{"formula": "ScInTe2", "sg": "R3m, #160", "xc": "PET-OMat-S (machine-learned potential)", "arithmetic mean of the Voigt and Reuss shear moduli [GPa]": 18.05, "Hill-averaged Young's modulus [GPa]": 45.40, "elastic modulus C11 [GPa]": 50.58, "elastic modulus C12 [GPa]": 18.20, "elastic modulus C13 [GPa]": 20.45, "elastic modulus C33 [GPa]": 63.50}
{"formula": "PbZnSeTe", "case": "sheet, two monolayers stacked with a 180° twist, selenium over hollow sites", "xc": "GLLB-SC", "computed lowest direct bandgap [eV]": 1.724}
{"formula": "ordered InSe0.5S0.5", "sg": "P2/m, #10", "case": "1:1 superlattice", "xc": "PBEsol+D3(BJ)", "computed E_gap [eV]": 1.02}
{"formula": "CoAg2NiAl4", "sg": "Pmmm", "xc": "optB88-vdW", "remark": "doubtful: it includes the strain energy of another functional's geometry", "formation energy per atom [eV per atom]": -0.33}
{"formula": "rutile stannic oxide", "sg": "P42/mnm, #136", "xc": "HSE06 hybrid DFT", "hole effective mass (harmonic mean over directions) [m_0]": 1.382}
{"formula": "Fe2CoNi2Ir7", "sg": "Cmmm, #65", "case": "1:1 superlattice", "xc": "MACE-MPA-0 (machine-learned potential)", "volume per atom [Å³ per atom]": 13.3}
{"formula": "ordered CaSnAs0.5P0.5", "sg": "P4mm, #99", "xc": "PET-OMAD-S (machine-learned potential)", "arithmetic mean of the Voigt and Reuss shear moduli [GPa]": 19.99, "Hill-averaged Young's modulus [GPa]": 52.40, "elastic modulus C11 [GPa]": 78.35, "elastic modulus C12 [GPa]": 48.45, "elastic modulus C13 [GPa]": 15.59, "elastic modulus C33 [GPa]": 99.62}
{"formula": "CuHg2BSe2S2", "sg": "P-4, #81", "case": "2:2 superlattice", "xc": "HSE06 hybrid DFT", "photon energy at which the absorption coefficient reaches 10 μm⁻¹ [eV]": 1.999, "reflectance R at λ = 589 nm [%]": 31.40, "RI at 589 nm": 3.452, "absorption index k at 589 nm": 0.553, "RI at 193 nm": 2.251, "absorption index k at 193 nm": 1.632}
{"formula": "Ba2Zn4Si3Ge", "sg": "Amm2", "xc": "MACE-MPA-0 (machine-learned potential)", "Debye temperature from elastic constants [K]": 299.8}
{"formula": "TaRh", "sg": "Pmma", "experiment": "TaRh (phase not stated): band gap = 0 eV (a metal, no gap)", "xc": "HSE06 hybrid DFT", "computed E_gap [eV]": 0.00}
{"formula": "cobalt mononitride (CoN)", "sg": "F-43m, #216", "xc": "HSE03", "computed E_gap [eV]": 0.00}
{"formula": "Ni2CuPb", "sg": "Pmmn", "xc": "r2SCAN meta-GGA", "unit-cell edge length a [angstrom]": 4.321, "unit cell dimension b [angstrom]": 5.485, "c-axis lattice parameter [angstrom]": 4.665, "calculated density [g cm⁻³]": 11.66, "⟨d_NN⟩ [angstrom]": 2.546, "mean nearest-neighbour (NN) distance of copper for a coordination number of 12 [angstrom]": 2.706}